InAlPAs (Pmm2, orthorhombic), (001) in-plane biaxial strain of -1% by DFT-PBEsol => largest Al–ligand distance in the first coordination shell 2.451 Å, out-of-plane strain normal to (001) 1.084 %